Computed values

According to rev-vdW-DF2//r²SCAN+rVV10, the reaction [C4H12NSi]* + Mo(NtBu)2(NMe2)2 → NMe2* + [C4H12NSi]Mo(NtBu)2(NMe2)* (Mo(NtBu)2(NMe2)2 = bis(tert-butylimido)bis(dimethylamido)molybdenum) at a full inhibitor layer of bis(dimethylamino)dimethylsilane (bound by SiMe2(NMe2)2 → SiC4H12N* + C2H6N*; 1.1 per nm²) on clean TiN(100) (1.78 nm² surface unit cell) (remark: not checked against measurements; other bonds change too) has a reaction energy (from the separated reactants to the adsorbed products) of 1.15 eV.
At the ωB97M-V//r²SCAN+rVV10 level, the reaction Cl* + BuSH → SBu* + HCl (BuSH = butanethiol) on β-Si3N4(0001) covered with Cl (6.0 nm⁻²) and NH (6.0 nm⁻²) (1.50 nm² surface unit cell) (remark: r2SCAN+rVV10 missed its lab check on barriers) shows an activation barrier (from the adsorbed state) of 2.07 eV and a transition-state energy (relative to the separated reactants) of 1.65 eV.
According to r²SCAN, an O atom (bonded to 2 In and 1 Ga; to 2 In, 1 Ga and 1 Zn without the defect; 3.11 Å from the defect) at an O vacancy holding one H (charge -1; as H on metal; the missing O was bonded to 2 Ga and 1 Zn; nearest metals Ga at 1.7 Å, Ga at 1.9 Å, Zn at 2.4 Å, Ga at 2.6 Å and Ga at 3.7 Å) in amorphous InGaZnO_x (In/Ga/Zn molar ratio 2/1/1) (remark: such values missed their lab check; a learned potential made the glass; the structure isn't a minimum in HSE06; metals trap two of the electrons, and in HSE06 such forms are almost never as stable as charge +1) has a quadrupole coupling C_Q of ¹⁷O of 5.39 MHz and a field-gradient asymmetry η of 0.50.
According to DLPNO-CCSD(T)/CBS//B3LYP-D4 plus ωB97M-V/SMD solvation with no outer waters, the substitution step from [VO2(OH)2]⁻ to [VO2(C4H4O6)(H2O)]⁻ in water (C4H6O6 consumed, H2O released) (ligand, in any protonation state: L-tartrate) (remark: not checked against measurements, and ωB97M-V/SMD's mean absolute error on binding constants is 8.1 log units; a large T1 diagnostic) has a log10 of the equilibrium constant at 25 °C of 5.1.
According to r²SCAN+rVV10, a t-ZrO2 (112) slab in vacuum (P42/nmc, 8 cation layers) (reference cell for hkl: 3.6 × 3.6 × 5.2 Å, adsorbate loading per face: 3 H2O per 37 Å²) (remark: not checked against measurements; it may have no barrier to the lower form; some molecules are loosely bound and turn easily; sensitive to the arrangement of H; only metastable; the k-mesh can miss a band edge) has an ionisation energy (mean of both faces) of 7.28 eV, an electron affinity (mean of both faces) of 2.48 eV and a calculated band gap (counting any surface states) of 4.80 eV.
At the r²SCAN+rVV10//rev-vdW-DF2 level, the step in which adsorbed C2H5 and adsorbed O react to give adsorbed C2H4 and adsorbed OH on Mo(111) (remark: the same calculation in rev-vdW-DF2 missed its lab check) shows an activation barrier from the separately adsorbed reactants of 1.05 eV.
According to rev-vdW-DF2, solid C9H27PSi3 (SMILES C[Si](C)(C)P([Si](C)(C)C)[Si](C)(C)C) (molecular solid crystallizing in P21/c, primitive cell containing 4 formula units) (remark: this method missed its lab check on differences between like compounds; this functional's sublimation energies depend on the pseudopotentials) has a static sublimation energy (no vibrations) of 96.2 kJ/mol, a sublimation enthalpy at 298 K of 92.6 kJ/mol, an energy to separate the crystal into unrelaxed molecules of 98.2 kJ/mol and an energy change of a free molecule on relaxing from its shape in the crystal of -2.0 kJ/mol.
At the LAK on r²SCAN geometries level, a Ga atom (neighbours O at 1.86, 1.87, 1.92 and 1.96 Å; nearest metal Ga at 2.87 Å; 2.26 Å from the defect) at an O vacancy (charge +2; the missing O was bonded to 1 In and 2 Ga; nearest metals Ga at 2.3 Å, In at 2.3 Å, Ga at 2.8 Å, Ga at 3.2 Å and Ga at 3.2 Å) in amorphous InGaZnO_x (In/Ga/Zn molar ratio 1/3/2) (remark: such values missed their lab check; a learned potential made the glass) shows a quadrupole coupling C_Q of ⁷¹Ga of 56.9 MHz and a field-gradient asymmetry η of 0.08.
At the r²SCAN ΔSCF on r²SCAN+rVV10 geometries level, a C atom (bonded to 3 H and Si; C-Si 1.87 Å; one of 3 alike) of intact adsorbed SiMe4 on (2×2)-O/Ru(0001) (0.25 ML, hcp hollow) (adsorbed at an areal density of 0.99/nm²) (remark: its lab check passed, but had no case like this; the hole is probably overscreened in this small cell) shows a core-level C 1s binding energy (from the Fermi level, calibrated to one measured line) of 283.82 eV.
According to harmonic transition-state theory on rev-vdW-DF2, C2H2* dissociation to CHC* + H* on the HfN(100) surface exposing both Hf and N (remark: this method missed its lab check on barriers; the program warned about an electronic state) has a log10 of the forward rate constant in s⁻¹ (200 °C) of 4.6, a log10 of the forward rate constant in s⁻¹ (300 °C) of 6.1, a log10 of the forward rate constant in s⁻¹ (400 °C) of 7.2 and a log10 of the backward rate constant in s⁻¹ (300 °C, per site at unit coverages) of 5.2.
According to RPBE//rev-vdW-DF2, CH2C(CH2)N(a) → CH2CN(a) + CH2(a) at the Si-terminated CoSi2(111) surface has an activation barrier from the adsorbed reactant of 1.78 eV.
According to HSE, the Na_i defect in 3C-SiC [F-43m] (at the energy minimum of the migration path) (remark: not checked against measurements) has an isotropic principal value of the elastic dipole (positive if it expands the crystal) (charge +1, Fermi level at the valence band top) of 20.5 eV.
According to ωB97X-D3(BJ), the gas-phase reaction Hf(CH3)2Cp2 + Si(OH)(OSiH3)3 → Hf(OSi(OSiH3)3)(CH3)Cp2 + CH4 (second reactant: a molecular model of a lone silanol; surface modeled: silica) has a Hf-O distance (new bond in the first product) of 1.99 Å, a Hf-O Mayer bond order (new bond in the first product) of 0.85, a Hirshfeld charge on the Hf in the first product of 0.59 e, a H-C distance (new bond in the second product) of 1.10 Å and a H-C Mayer bond order (new bond in the second product) of 1.00.
At the TASK level, a stack of SiO2 on Si(001) (interface 1) (remark: one small model of the interface; the same calculation in HSE06 missed its lab check) shows a valence band offset (VBM of Si less that of amorphous SiO2) of 3.39 eV and a conduction band offset (CBM of amorphous SiO2 less that of Si) of 4.10 eV.
At the r²SCAN level, an O atom (bonded to 3 In and 1 Zn; 3.03 Å from the defect) at an O vacancy holding one H (charge +1; as H on metal; the missing O was bonded to 1 In, 1 Ga and 2 Zn; nearest metals Zn at 1.9 Å, Zn at 2.0 Å, Ga at 2.9 Å, Ga at 3.0 Å and In at 3.7 Å) in amorphous InGaZnO_x (In/Ga/Zn molar ratio 4/2/3) (remark: not checked against measurements; a learned potential made the glass; includes a lasting rearrangement of the glass; without the cell's charged background, about 0.2 eV higher per unit of positive charge; with the core hole its sign may differ) shows an initial-state O 1s binding-energy shift (relative to its element's mean in the defect-free film) of 0.27 eV and an initial-state O 1s binding-energy shift (relative to the same atom without the defect) of 0.11 eV.
According to scalar-relativistic Hartree-Fock, the Li–Lu pair (neutral atoms, isolated) (lowest-energy state found, zero impact parameter, as a function of c.m. collision energy) (remark: not checked against measurements) has a distance of closest approach (at 1 eV) of 2.029 Å, a distance of closest approach (at 3 eV) of 1.701 Å, a distance of closest approach (at 10 eV) of 1.327 Å, a distance of closest approach (at 30 eV) of 1.038 Å, a distance of closest approach (at 100 eV) of 0.745 Å and a distance of closest approach (at 300 eV) of 0.527 Å.
According to r²SCAN+rVV10, a C atom (in C2H5Zn; bonded to 3 H and C) of reacted ZnEt2 (split into C2H5Zn (on O) and C2H5 (on Al)) on bare, unpassivated (0001) surface of the α polymorph of Al2O3 (adsorbed at an areal density of 0.73/nm²) (remark: other products may be lower) has a shortest bond length C-H of 1.09 Å, a longest bond length C-H of 1.11 Å, a bond length C-C of 1.53 Å and a height above the adsorbate-free surface's top heavy atom of 2.6 Å.
At the r²SCAN level, an O atom (bonded to 4 In at 2.17 to 2.28 Å) in amorphous InGaZnO_x (In/Ga/Zn molar ratio 10/1/1) (quenched structure 1, no defects) (remark: such values missed their lab check; a learned potential made the glass) shows a quadrupole coupling C_Q of ¹⁷O of -1.34 MHz and a field-gradient asymmetry η of 0.72.
According to LAK + Boltzmann transport with a constant mean free path, fcc Al (crystal structure from r2SCAN) (remark: the same calculation in r2SCAN missed its lab check) has an ordinary weak-field Hall coefficient at 295 K (negative if electron-like) of -0.405 ×10⁻¹⁰ m³/C.
At the r²SCAN+rVV10//rev-vdW-DF2 level, Ir(EtCp)(cod) adsorbed on Al/Ir-terminated IrAl(110) (cod: 1,5-cyclooctadiene) (remark: the same calculation in rev-vdW-DF2 missed its lab check on binding energies) shows a harmonic free energy of adsorption at 10 Pa (200 °C) of 0.22 eV, a harmonic free energy of adsorption at 10 Pa (300 °C) of 0.51 eV and a harmonic free energy of adsorption at 10 Pa (400 °C) of 0.79 eV.
At the scalar-relativistic r²SCAN level, an isolated pair of neutral Mn and Ni atoms (lowest electronic state found, positive if the Ni end is positive) shows a dipole moment (2 Å apart) of -0.88 D.
According to PBEsol (partly with r²SCAN force constants) + T-matrix and Boltzmann transport, the P_Ga defect in alpha-GaN (charge state +2, free-carrier scattering neglected, defect concentration 1 × 10²⁰ cm⁻³) (remark: the same calculation in r2SCAN missed its lab check on dopants that give free carriers; the defect's scattering is probably a little low) has a lattice thermal conductivity at 300 K (perpendicular to c) of 142 W/(m K) and a lattice thermal conductivity at 300 K (along c) of 135 W/(m K).
According to scalar-relativistic Hartree-Fock, the Si–Zn pair (neutral atoms, isolated) (state: lowest found, energy reference: free atoms) (remark: not checked against measurements) has an interaction energy (0.5 Å apart) of 821.1 eV, an interaction energy (0.6 Å apart) of 481.8 eV, an interaction energy (0.7 Å apart) of 280.7 eV, an interaction energy (0.8 Å apart) of 162.8 eV, an interaction energy (0.9 Å apart) of 98.37 eV and an interaction energy (1 Å apart) of 62.37 eV.
According to PBE0-D3(BJ)//ωB97X-D3(BJ), the gas-phase dissociative electron attachment e⁻ + Hf(iPr)(OMe)3 → Hf(iPr)(OMe)2⁻ + OCH3 (remark: not checked against measurements) has a thermochemical threshold energy at 0 K of 4.88 eV.
According to CCSD(T)//ωB97X-D3(BJ), the dissociation of gaseous InCl2(OH) into InCl2 and OH (remark: not checked against measurements) has a bond dissociation energy at 0 K of 3.56 eV.
At the r²SCAN+rVV10 level, rock salt Al0.83Sc0.17N with Gd on 4.17% of the cation sites (stress-free, one quasi-random Al38Sc8Gd2N48 cell) shows a mean Bader charge of Al of 2.53 e, a mean Bader charge of Sc of 1.89 e, a mean Bader charge of Gd of 1.87 e and a mean Bader charge of N of -2.39 e.
At the B2GP-PLYP-D3(BJ)//ωB97X-D3(BJ) level, the gas-phase dissociation ZrCpF3 → ZrCpF2 + F (remark: not checked against measurements) shows a bond dissociation energy at 0 K of 6.44 eV.
At the DD-PBE0 on HSE06 geometries level, the V_Ge defect in tetragonal GeO2 (charge -2, spin 1, about Ci symmetry, nucleus: Ge with 6 O at 1.87 to 1.94 Å, 3.27 Å from the atom with the most spin, mean of 2 alike) shows a quadrupole coupling eQVzz/h of ⁷³Ge of 17.6 MHz and a net spin on the atom (in its Voronoi cell) of -0.001 electrons.
At the PBEsol on HSE06 geometries level, the C_i defect in diamond cubic Si (charge -1, spin 1/2, about Cs symmetry, nucleus: Si with 1 C at 1.80 Å and 3 Si at 2.33 to 2.44 Å, 3.02 Å from the atom with the most spin) shows a net spin on the atom (in its Voronoi cell) of 0.015 electrons.
According to r²SCAN+rVV10, the reaction O-H* + HfCp(NMe2)3 → O-Hf(C5H5)(NMe2)2* + HNMe2 (HfCp(NMe2)3 = (cyclopentadienyl)tris(dimethylamido)hafnium) at a full inhibitor layer of bis(dimethylamino)dimethylsilane (bound by SiMe2(NMe2)2 + H* → SiC4H12N* + C2H7N; 2.1 per nm²) on a-SiO2 with an OH site density of 4.1 sites/nm² (1.45 nm² surface unit cell) (remark: an unconfirmed saddle; one patch of a glass that a learned potential made; the slab has a lower form) has a reacting H-N distance at the transition state of 1.03 Å, a reacting Hf-O distance at the transition state of 3.12 Å, a reacting O-H distance at the transition state of 1.84 Å and a reacting Hf-N distance at the transition state of 2.27 Å.
According to ωB97X-D3(BJ), gaseous BH3(CO)⁺ (doublet, rearranged, cation of: carbonyltrihydridoboron) has a zero-point energy of 0.967 eV, a lowest harmonic wavenumber of 327 cm-1 and a highest harmonic wavenumber of 2811 cm-1.
At the RPBE on r²SCAN+rVV10 geometries level, one Ni atom on free-standing graphene with a six-atom hole (one ring) whose 6 rim atoms are replaced by N (remark: the same calculation in r2SCAN+rVV10 missed its lab check) shows a binding energy (at its deepest site, against the free atom, positive if bound) of 3.80 eV and an energy relative to an adatom on the pristine sheet (at its deepest site) of -3.04 eV.